Calculated properties

[rVV10] WTiS₃Se [#160] (remark: without LO-TO splitting): ω_max(Γ) = 385 cm-1